Simulation summary

transition-state theory on ωB97M-V//r2SCAN+rVV10 run on methylated amorphous SiO2 with 2.8 Si-CH3/nm² and 1.4 OH/nm² (model of SiOCH), reaction O-H* + Ru(C6H6)(chd) → O-Ru(C6H6)(chd·H)* (Ru(C6H6)(chd) = (benzene)(1,3-cyclohexadiene)ruthenium) at a full inhibitor layer of bis(dimethylamino)dimethylsilane (bound by SiMe2(NMe2)2 + H* → SiC4H12N* + C2H7N; 0.7 per nm²), 1.45 nm² cell, gas at 10 Pa (remark: not checked against measurements; a spectator ligand has slipped on or left its metal; one patch of a glass that a learned potential made; the slab may have a lower form; with estimated vibrations) finished: base-10 logarithm of the per-site net rate in s⁻¹ at 150 °C, assuming no competing reactions = -22.8, base-10 logarithm of the per-site net rate in s⁻¹ at 250 °C, assuming no competing reactions = -18.9, base-10 logarithm of the per-site net rate in s⁻¹ at 350 °C, assuming no competing reactions = -16.3
transition-state theory on r2SCAN+rVV10 run on amorphous Al2O3 with 7.2 OH per nm², reaction O-H* + MoCl5 → O-MoCl4* + HCl at a full inhibitor layer of benzenethiol (bound by PhSH + OH* → C6H5S* + H2O; 2.7 per nm²), 1.11 nm² cell, gas at 10 Pa (remark: not checked against measurements; from a constrained structure, not a true saddle; one patch of a glass that a learned potential made; the separated products may be too high; the slab has a lower form; with estimated vibrations) finished: base-10 logarithm of the per-site net rate in s⁻¹ at 250 °C, assuming no competing reactions = -2.3, base-10 logarithm of the per-site net rate in s⁻¹ at 400 °C, assuming no competing reactions = -2.1, base-10 logarithm of the per-site net rate in s⁻¹ at 550 °C, assuming no competing reactions = -2.2
transition-state theory on rev-vdW-DF2//r2SCAN+rVV10 run on bare W(110), reaction Hf(NEtMe)4 → Hf(NEtMe)3* + NEtMe* (Hf(NEtMe)4 = tetrakis(ethylmethylamido)hafnium) at a full inhibitor layer of butanal (bound by butanal → C4H7O* + ½ H2; 4.0 per nm²), 1.48 nm² cell, gas at 10 Pa (remark: not checked against measurements; from a constrained structure, not a true saddle; the final products' energy is unknown; the inhibitors move aside, over an unknown barrier; with estimated vibrations) finished: base-10 logarithm of the per-site net rate in s⁻¹ at 150 °C, assuming no competing reactions = -51.8, base-10 logarithm of the per-site net rate in s⁻¹ at 250 °C, assuming no competing reactions = -43.3, base-10 logarithm of the per-site net rate in s⁻¹ at 350 °C, assuming no competing reactions = -37.4
transition-state theory on optB88-vdW//r2SCAN+rVV10 run on amorphous Si3N4 with 4.3×10¹⁴ cm⁻² NH2 and 4.3×10¹⁴ cm⁻² NH, reaction [C2H3O2]* + Hf(OtBu)4 → OtBu* + [C2H3O2]Hf(OtBu)3 (Hf(OtBu)4 = tetrakis(tert-butoxo)hafnium) at a full inhibitor layer of acetic acid (bound by AcOH + NH2* → C2H3O2* + NH3; 4.3 per nm²), less one molecule per cell,, 1.16 nm² cell, gas at 10 Pa (remark: not checked against measurements; an unconfirmed saddle; crowded by its periodic images; its edge-sharing tetrahedra may be unusually reactive; one patch of a glass that a learned potential made; the slab has a lower form; with estimated vibrations) finished: base-10 logarithm of the per-site net rate in s⁻¹ at 150 °C, assuming no competing reactions = -27.6, base-10 logarithm of the per-site net rate in s⁻¹ at 250 °C, assuming no competing reactions = -23.8, base-10 logarithm of the per-site net rate in s⁻¹ at 350 °C, assuming no competing reactions = -21.2
transition-state theory on ωB97M-V//r2SCAN+rVV10 run on amorphous WO3 with an OH density of 4.1 nm⁻², as a model of native W oxide, reaction aniline → C6H7N(H)* (in which the surface's O-H bond parts, with what it took from the surface in brackets), 1.46 nm² cell, gas at 10 Pa (remark: r2SCAN+rVV10 missed its lab check on sticking probabilities; no saddle was found; one patch of a glass that a learned potential made; the product can fall back, so it assumes a further step that takes 1 s) finished: base-10 logarithm of the per-site net rate in s⁻¹ at 150 °C, assuming no competing reactions = 0.5, base-10 logarithm of the per-site net rate in s⁻¹ at 250 °C, assuming no competing reactions = -2.3, base-10 logarithm of the per-site net rate in s⁻¹ at 350 °C, assuming no competing reactions = -4.1, base-10 logarithm of the per-site net rate in s⁻¹ at 450 °C, assuming no competing reactions = -5.4
transition-state theory on rev-vdW-DF2//r2SCAN+rVV10 run on bare Mo(110), reaction Mo(CO)6 → Mo(CO)5* + CO* at a full inhibitor layer of C6H6 (bound by C6H6 → C6H5* + ½ H2; 2.6 per nm²), less one molecule per cell,, 1.54 nm² cell, gas at 10 Pa (remark: not checked against measurements; no saddle was found; the product can fall back, so it assumes a further step that takes 1 s; the products lie above the transition state; with estimated vibrations) finished: base-10 logarithm of the per-site net rate in s⁻¹ at 150 °C, assuming no competing reactions = -1.0, base-10 logarithm of the per-site net rate in s⁻¹ at 250 °C, assuming no competing reactions = -0.8, base-10 logarithm of the per-site net rate in s⁻¹ at 350 °C, assuming no competing reactions = -0.7
transition-state theory on r2SCAN+rVV10 run on amorphous HfO2 with 6.7 OH per nm², reaction [C4H10N]* + HfCp(NMe2)3 → NMe2* + [C4H10N]Hf(C5H5)(NMe2)2 (HfCp(NMe2)3 = (cyclopentadienyl)tris(dimethylamido)hafnium) at a full inhibitor layer of butylamine (bound by BuNH2 + OH* → C4H10N* + H2O; 4.2 per nm²), less one molecule per cell,, 1.19 nm² cell, gas at 10 Pa (remark: not checked against measurements; from a constrained structure, not a true saddle; in the adsorbed product the ligand only bridges to the surface; one patch of a glass that a learned potential made; the constraint may raise the top; with estimated vibrations) finished: base-10 logarithm of the per-site net rate in s⁻¹ at 150 °C, assuming no competing reactions = -13.7, base-10 logarithm of the per-site net rate in s⁻¹ at 250 °C, assuming no competing reactions = -12.5, base-10 logarithm of the per-site net rate in s⁻¹ at 350 °C, assuming no competing reactions = -11.6
transition-state theory on optB88-vdW//r2SCAN+rVV10 run on clean ruthenium (0001) surface, reaction MoO2Cl2 → MoO2Cl* + Cl* at a full inhibitor layer of acetic acid (bound by AcOH → C2H3O2* + ½ H2; 7.6 per nm²), less one molecule per cell,, 1.57 nm² cell, gas at 10 Pa (remark: not checked against measurements; from a constrained structure, not a true saddle; the adsorbed precursor is ionized, so this holds only at about one per cell; the product can fall back, so it assumes a further step that takes 1 s; the top may be a constrained point on the way into the layer; with estimated vibrations) finished: base-10 logarithm of the per-site net rate in s⁻¹ at 250 °C, assuming no competing reactions = -9.6, base-10 logarithm of the per-site net rate in s⁻¹ at 400 °C, assuming no competing reactions = -10.5, base-10 logarithm of the per-site net rate in s⁻¹ at 550 °C, assuming no competing reactions = -11.0